Computed values

Within the study of doping limits (r2SCAN+rVV10, against HSE06's band edges), SnInCuSe4 [I-4] is found to have an n-type pinning energy below the CBM of 0.26 eV, a p-type doping limit above the VBM of 0.32 eV and a lesser of the p-type doping limit above E_V and the n-type doping limit below E_C of 0.26 eV. Within the study of doping limits (r2SCAN, against HSE06's band edges), orthorhombic TiLa2O5 is found to have an n-type pinning energy below the CBM of 0.25 eV and a p-type doping limit above the VBM of 1.72 eV. AlInP2 [P-4m2] was studied in the study of doping limits (r2SCAN, against HSE06's band edges), where its n-type pinning energy below the CBM equals -0.26 eV, its p-type doping limit above the VBM equals -0.17 eV and its higher of the two doping limits, each measured into the gap from its band edge equals -0.17 eV. LiCuIn2Se4 [I-4] was studied in the study of doping limits (r2SCAN, against HSE06's band edges), where its n-type pinning energy below the CBM equals 0.077 eV and its p-type doping limit above the VBM equals 0.24 eV.